Calculated properties

formula, symmetry, system, method, remark, defect formation energy [eV]
Bi5S8, F-43m, "neutral S vacancy (4-fold site), 26-atom cell, Bi-rich", GGA-PBEsol, -, -0.75
NV₃Zn₂, No. 213, "neutral interstitial O atom (Oᵢ), relative to the pure elements, supercell of 24 atoms", r²SCAN, -, -0.44
GeO2, Ima2, "neutral Cu interstitial, 36-atom cell, Ge-rich", PET-OMat-S+D3(BJ) (machine-learned potential), -, 1.65
MgLa2Al, P4/mmm, "neutral La-on-Al antisite, 32-atom cell, from the pure elements", r²SCAN, -, 1.01
ZrS2, C2/m, "neutral S vacancy (site 2 of 3), 36-atom cell, S-rich", r²SCAN, -, 3.39
HO₂RbS, No. 12, "neutral O-site vacancy (V_{O}) (site 2 of 3), relative to the pure elements, supercell of 40 atoms", LDA, doubtful: it includes the strain energy of another functional's geometry, 3.05
GaLa₂NY, No. 123, "neutral N-site vacancy (V_{N}), relative to the pure elements, supercell of 30 atoms", r2SCAN+SOC, doubtful: it includes the strain energy of another functional's geometry, 4.41
ordered Sr₀.₂₅Ca₀.₇₅Zn₂, No. 156, "neutral Zn-site vacancy (V_{Zn}) (site 2 of 4), relative to the pure elements, supercell of 36 atoms", HSE06, doubtful: it includes the strain energy of another functional's geometry, 1.47
As₆CoPd, No. 12, "neutral As-site vacancy (V_{As}) (site 2 of 4), relative to the pure elements, supercell of 32 atoms", AM05, doubtful: it includes the strain energy of another functional's geometry, 2.01
Al₅Co₂Ta, No. 139, "neutral Ta-site vacancy (V_{Ta}), relative to the pure elements, supercell of 40 atoms", HSE06, doubtful: it includes the strain energy of another functional's geometry, 1.59
HfNi₄Si₂, No. 136, "neutral Hf antisite on the Ni site (Hf_{Ni}), relative to the pure elements, supercell of 28 atoms", r2SCAN+rVV10, doubtful: it includes the strain energy of another functional's geometry, 0.91
Li7AuN2, Cmmm, "neutral Li vacancy (12-fold site), 40-atom cell, from the pure elements", GGA-PBEsol, -, 2.87
In3BiTe4, I4/mmm, "neutral In-on-Te antisite (next to 2 Bi and 4 In), 32-atom cell, from the pure elements", GGA-PBEsol, -, 0.54
Cu₅Pd₄, No. 71, "neutral Cu-site vacancy (V_{Cu}) (next to 8 Cu and 4 Pd), copper-rich, 27 atoms/cell", HSE06, doubtful: it includes the strain energy of another functional's geometry, 1.21
NbTeBr3, P2/c, "neutral Cu interstitial, 40-atom cell, from the pure elements", r2SCAN+D3(BJ), -, 0.88
Ti3Ta3C4Si2, P-3m1, "neutral C vacancy (site 2 of 2), 48-atom cell, from the pure elements", HSE06, doubtful: it includes the strain energy of another functional's geometry, 2.34
Cs₂F₅Zn, No. 123, "neutral F-site vacancy (V_{F}) (6-fold site), relative to the pure elements, supercell of 32 atoms", LDA, -, 1.02
ordered In₁.₅Al₁.₅BN₄, No. 35, "neutral Al-site vacancy (V_{Al}) (site 2 of 2), relative to the pure elements, supercell of 32 atoms", HSE06, doubtful: it includes the strain energy of another functional's geometry, 7.94
Ba2CuO2F2, I4/mmm, "neutral Ba vacancy, 35-atom cell, from the pure elements", GGA-PBEsol, -, 6.27
AgF₆RbSi, No. 149, "neutral Rb interstitial (Rbᵢ), relative to the pure elements, supercell of 27 atoms", SevenNet-0 (machine-learned potential), -, -2.18
Cu₆InSi, No. 25, "neutral interstitial H atom (Hᵢ), relative to the pure elements, supercell of 32 atoms", r2SCAN+D3(BJ)-ATM, -, 0.76
FeMn₃Ni₁₂, No. 65, "neutral Fe antisite on the Mn site (Fe_{Mn}) (site 2 of 2), relative to the pure elements, supercell of 32 atoms", r2SCAN+rVV10, doubtful: it includes the strain energy of another functional's geometry, 0.30
Cd₅MgS₆, No. 146, "neutral S-site vacancy (V_{S}) (site 3 of 4), relative to the pure elements, supercell of 24 atoms", r2SCAN+D3(BJ), -, 3.16
As₈Au₃Ni, No. 148, "neutral Au-site vacancy (V_{Au}), relative to the pure elements, supercell of 24 atoms", optB88-vdW, doubtful: it includes the strain energy of another functional's geometry, 1.06